Computed values

Ca2PbO3 in P-3m1; PBEsol; min. optical phonon freq. at Γ (imag. as negative): 43.24 cm^-1; average ε_∞: 5.441; orientationally averaged refractive index in the long-wavelength limit: 2.333; n_e − n_o: -0.157